DFT results

antipolar orthorhombic (Pbca) Hf0.5Zr0.5O2 with La on 12.5% of the cation sites and compensating vacancies on 3.12% of the O sites (clamped to the polar phase's (001) plane at 0% biaxial strain, in its own lowest orientation, one quasi-random Hf14Zr14La4O62 cell) was studied in r²SCAN (remark: not checked against measurements), where its shortest edge of the pseudocubic cell equals 5.125 Å, its middle edge of the pseudocubic cell equals 5.164 Å and its longest edge of the pseudocubic cell equals 5.308 Å.